Calculated properties

r2SCAN+rVV10 predicts that CdSnSbAs (Cc, monoclinic) has an enthalpy of formation of -0.11 eV per atom.

r2SCAN+U gives CaMo<sub>2</sub>O<sub>4</sub> (calcium molybdenum oxide) (I4<sub>1</sub>/amd, tetragonal) an enthalpy of formation of -2.36 eV per atom.

r2SCAN+rVV10 predicts that BaMg<sub>2</sub>Si<sub>2</sub>O<sub>7</sub> (Cmcm, orthorhombic) has an enthalpy of formation of -3.17 eV per atom.

r2SCAN meta-GGA predicts that Au<sub>7</sub>PS<sub>6</sub> (P2<sub>1</sub>3, cubic) has an enthalpy of formation of -0.07 eV per atom.

rev-vdW-DF2 predicts that Bi<sub>2</sub>MgTe<sub>4</sub> (bismuth magnesium telluride) (R-3m, rhombohedral) has an enthalpy of formation of -0.40 eV per atom.

r2SCAN meta-GGA predicts that Ti<sub>3</sub>Zn<sub>2</sub>N (titanium zinc nitride) (P4<sub>1</sub>32, cubic) has an enthalpy of formation of -0.85 eV per atom.

r2SCAN+U predicts that MgV<sub>4</sub>O<sub>9</sub> (magnesium vanadium oxide) (P4/n, tetragonal) has an enthalpy of formation of -2.52 eV per atom.

r2SCAN meta-GGA predicts that Ir2In3 (P-3m1) has an enthalpy of formation of -0.23 eV per atom.

vdW-DF-cx predicts that Ge<sub>3</sub>As<sub>2</sub>Se<sub>6</sub> (R-3m, rhombohedral) has an enthalpy of formation of -0.19 eV per atom.

r2SCAN meta-GGA predicts that Zr<sub>2</sub>Ta<sub>2</sub>C<sub>3</sub> (zirconium tantalum carbide) (C2/m, monoclinic) has an enthalpy of formation of -0.86 eV per atom.

r2SCAN meta-GGA predicts that Na<sub>2</sub>Y<sub>2</sub>(PO<sub>4</sub>)<sub>2</sub>(SO<sub>4</sub>) (Cc, monoclinic) has an enthalpy of formation of -2.73 eV per atom.

r2SCAN meta-GGA predicts that Ce<sub>2</sub>NiAl<sub>4</sub>Ge<sub>2</sub> (cerium nickel aluminum germanide) (I4/mmm, tetragonal) has an enthalpy of formation of -0.66 eV per atom.

r2SCAN+rVV10 gives UC5O6N2H2 (C2/c, #15) an enthalpy of formation of -1.20 eV per atom.

r2SCAN meta-GGA predicts that Y<sub>36</sub>CrMo<sub>5</sub>O<sub>72</sub> (yttrium chromium molybdenum oxide) (P-1, triclinic) has an enthalpy of formation of -3.53 eV per atom.

r2SCAN meta-GGA predicts that 3R-AgCoO<sub>2</sub> (no spin) has an enthalpy of formation of -1.00 eV per atom.

r2SCAN meta-GGA gives Sm<sub>8</sub>IrPd<sub>7</sub>Sb<sub>16</sub> (samarium iridium palladium antimonide) (I-4m2, tetragonal) an enthalpy of formation of -0.90 eV per atom.